Calculated properties

RuSn2 (I4/mcm), beryllium dopant on a tin site, substitution level 1/16 / DFT (LDA) (remark: doubtful: it includes the strain energy of another functional's geometry) / substitution energy: 1.51 eV
Y5Sb3 (P63/mcm), indium dopant on an antimony site, substitution level 1/12 / DFT-PBEsol / substitution energy: 1.43 eV
In2GaAlAs4 (Pm), O substituting for As (next to 1 Ga and 3 In), 1 in 16 / DFT-HSE06 / substitution energy: -0.63 eV
FeIr3 (P4/mmm), cadmium dopant on an iridium site (site 1 of 2), substitution level 1/24 / DFT-HSE06 / substitution energy: 0.81 eV
La3Ni7Cu2 (C2/m), Ag substituting for Ni (6-fold site), 1 in 21 / DFT-HSE06 (remark: doubtful: it includes the strain energy of another functional's geometry) / substitution energy: 0.62 eV
AgBiSBr2 (Cmcm), phosphorus dopant on a sulfur site, substitution level 1/6 / HSE06+D3(BJ) (remark: doubtful: it includes the strain energy of another functional's geometry) / substitution energy: 2.01 eV
α′-Ag3In (Pm-3m), vanadium dopant on a silver site, substitution level 1/24 / DFT-PBEsol (remark: doubtful) / substitution energy: 1.14 eV
InAl6Sb7 (R3m), gallium dopant on an indium site, substitution level 1/4 / DFT-PBEsol / substitution energy: -0.21 eV
Nb3Au2 (I4/mmm), lithium dopant on a gold site, substitution level 1/10 / SOGGA (remark: doubtful: it includes the strain energy of another functional's geometry) / substitution energy: 0.63 eV
Ba2CoZnN (P4/mmm), gallium dopant on a cobalt site, substitution level 1/6 / optB88-vdW (remark: doubtful: it includes the strain energy of another functional's geometry) / substitution energy: 0.39 eV
Ti5GeSb2 (C2/c), silicon dopant on a germanium site, substitution level 1/4 / MACE-MPA-0 (machine-learned potential) / substitution energy: -0.42 eV
WP4 (C2/c), As substituting for P (next to 2 P and 2 W), 1 in 24 / DFT-r2SCAN / substitution energy: 0.61 eV
Sc3P (Pnma), Mg substituting for Sc (3-fold site), 1 in 24 / DFT-PBEsol / substitution energy: 0.64 eV
monoclinic Ga2S3 (Cc), tellurium dopant on a sulfur site (site 2 of 3), substitution level 1/18 / PET-OMat-S (machine-learned potential) / substitution energy: 0.90 eV
Sc8BiSb5 (I-4), As substituting for Sb (site 1 of 2), 1 in 10 / DFT-HSE06 (remark: doubtful: it includes the strain energy of another functional's geometry) / substitution energy: -0.60 eV
Ti2CoCu3Al2 (Pm), zinc dopant on an aluminum site (5-fold site), substitution level 1/8 / r2SCAN+rVV10+SOC (remark: doubtful: it includes the strain energy of another functional's geometry) / substitution energy: 0.60 eV